RPBE ΔSCF on r²SCAN+rVV10 geometries gives a surface Ru atom (bonded to 9 Ru, and to Ti of the adsorbate; level with the adsorbate-free surface's top heavy atom) beside the adsorbed product of the step TiCl4 → TiCl3* + Cl* on clean Ru(0001) (coverage 0.99 per nm²) (remark: its lab check passed, but had no case like this; the product may have lower forms) a core-level Ru 3d5/2 binding energy (from the Fermi level, calibrated to one measured line) of 279.61 eV and a core-level Ru 3d5/2 binding-energy shift (relative to the substrate's own line) of -0.38 eV.